TaVP₂O₁₀ (space group P4mm, no. 99), at 6 gigapascals by HSE06 -> calculated smallest direct gap 3.196 eV, median energy of the optical transitions 9.300 eV
LiLuS₂ (space group R3̄m, no. 166) by DD-r²SCANH -> calculated smallest direct gap 4.794 eV
BaGeV₂O₈ (space group P3̄m1, no. 164) by HSE12 -> calculated smallest direct gap 5.234 eV
Rb₂TlAs (space group Amm2, no. 38), constrained to the Cs₂TlAs lattice by CAM-B3LYP -> calculated smallest direct gap 2.672 eV